## europium iridium germanide (EuIr$_{3}$Ge$_{7}$) (space group R$\bar{3}$c)
PBE+U results
E$_{form}$: -0.41 eV per atom

## W2MnMgO8 (space group #12)
PBE+U results
E$_{form}$: -2.31 eV per atom